First-principles data

We ran r2SCAN+D3(BJ) on orthorhombic AsNS2Cl6 (No. 71) and found that its formation energy is -0.36 eV per atom.

We ran LDA on trigonal Cu2CoAlO4 (No. 164) (remark: doubtful: it includes the strain energy of another functional's geometry) and found that its formation energy is -1.78 eV per atom.

When trigonal Y2Pt4MgGa (No. 164) is calculated with r²SCAN, the formation energy is -1.14 eV per atom.

When tetragonal CsFe2As2 (No. 139) is calculated with PBEsol, the formation energy is -0.32 eV per atom.

We ran LDA on monoclinic Pb6S2SeTe3 (No. 12) (remark: doubtful: it includes the strain energy of another functional's geometry) and found that its formation energy is -0.44 eV per atom.

We ran OFR2 on tetragonal MnAu5Sb (No. 123) (remark: doubtful: it includes the strain energy of another functional's geometry) and found that its formation energy is -0.01 eV per atom.

We ran LDA on Sr3Li2Fe2O5Se2 (I4/mmm) (remark: doubtful: it includes the strain energy of another functional's geometry) and found that its formation energy is -2.19 eV per atom.

We ran r²SCAN on TiSn3S6Se2 (R-3m) and found that its formation energy is -0.68 eV per atom.

When rhombohedral Mn2Pd4InBi (No. 166) is calculated with HSE06 (remark: doubtful: it includes the strain energy of another functional's geometry), the formation energy is -0.64 eV per atom.

When monoclinic Nb2MoO8 (No. 12) is calculated with WC (remark: doubtful: it includes the strain energy of another functional's geometry), the formation energy is -2.43 eV per atom.

We ran MS2 on PtCuPTe2 (Cmc21) (remark: doubtful: it includes the strain energy of another functional's geometry) and found that its formation energy is -0.21 eV per atom.

We ran r²SCAN on hexagonal HgCoS2 (No. 194) and found that its formation energy is -0.31 eV per atom.

We ran HSE06 on monoclinic Ba2SO (No. 9) and found that its formation energy is -2.33 eV per atom.

When monoclinic Ge7Si2C3 (No. 8) is calculated with MACE-MPA-0 (machine-learned potential), the formation energy is 0.40 eV per atom.

When trigonal In3Ga3Sb2As4 (No. 156) is calculated with LDA, the formation energy is -0.14 eV per atom.

We ran PBEsol on trigonal Hg3Zn5S7Se (No. 156) and found that its formation energy is -0.53 eV per atom.

When monoclinic K2Mn2STeSe (No. 8) is calculated with PBEsol, the formation energy is -0.65 eV per atom.

We ran HSE06 on MgTl2HfTe4 (P42/mcm) (remark: doubtful: it includes the strain energy of another functional's geometry) and found that its formation energy is -0.59 eV per atom.

When trigonal CaPAsO6 (No. 149) is calculated with RPA@r2SCAN, the formation energy is -2.28 eV per atom.

When tetragonal AlSiTaO6 (No. 102) is calculated with TM (remark: doubtful: it includes the strain energy of another functional's geometry), the formation energy is -2.89 eV per atom.

We ran LDA on trigonal SrSbAsO6 (No. 162) and found that its formation energy is -2.09 eV per atom.

We ran PBEsol on MnPd2 (C2/m) and found that its formation energy is -0.20 eV per atom.

When rhombohedral HgGeO3 (No. 167) is calculated with TM (remark: doubtful: it includes the strain energy of another functional's geometry), the formation energy is -1.16 eV per atom.

We ran r²SCAN on NiGa2P3 (Cm) and found that its formation energy is -0.29 eV per atom.